DFT results

Calculations on Cs2LiLaAt6 (Fm-3m) with r2SCAN+rVV10 yield a 5p orbital population per Cs atom (occupied states) of 6.0, an occupied Cs 5p band centre relative to the VBM of -8.01 eV, a 5d orbital population per La atom (occupied states) of 1.8, an occupied La 5d band centre relative to the VBM of -2.11 eV, a 4f orbital population per La atom (occupied states) of 0.2 and an occupied La 4f band centre relative to the VBM of -0.75 eV. With r2SCAN meta-GGA, we obtain for YAgSi (Pnma) a CIELAB lightness L* of 78, a CIELAB a* of -3, a b* coordinate in CIELAB colour space of 7 and a metric chroma C*ab of 8. With r2SCAN meta-GGA, we obtain for Mg₂InAl (R3̄m) an average QTAIM charge of Mg of 1.41 e, an average QTAIM charge of In of -1.26 e and an average QTAIM charge of Al of -1.55 e. Calculations on Rb₂BaHg₂Se₄ (C2/m) with r2SCAN+rVV10 yield an electron density-of-states effective mass of 0.23 mₑ, an effective density of states for electrons at room temperature of 2.7e+18 cm⁻³, a spacing of the two lowest CBs of 0.47 eV, a mh* of 1.2 mₑ, a valence-band density-of-states effective mass of 5.5 mₑ and a hole effective density of states (Nv) at room temperature of 3.2e+20 cm⁻³.